Q: What does r2SCAN give for the (210) surface of ErPd2Ge (Pnma)?
A: The surface energy is 1.41 J/m2.

Task: estimate the r2SCAN+rVV10 result for Ge₅Te₄Se(112) (I4/mmm, tetragonal) (remark: perhaps lowered by a distortion).
Answer: surface energy 0.33 J/m2